Computed values

Within r2SCAN, monoclinic WYO₄Br (#12) (remark: elastically unstable) is found to have an elastic constant (C11) of 150 GPa, an elastic constant (C12) of 46.6 GPa, an elastic constant (C13) of 65.1 GPa, an elastic constant (C22) of 156 GPa, an elastic constant (C23) of 28.8 GPa and an elastic constant (C33) of 130 GPa.